{"formula": "Ru3Ti", "sg": "P63/mmc", "xc": "r2SCAN meta-GGA", "remark": "doubtful", "resistivity ρ at 300 K [μΩ-cm]": 63.2}
{"formula": "HfN4VZr2", "sg": "Pmmm", "xc": "r2SCAN meta-GGA", "average DOS within approximately ±0.2 eV of the Fermi level [states/eV per atom]": 0.227, "DOS spin polarization near EF [%]": -16.96, "largest on-site spin moment [μ_B]": 2.104}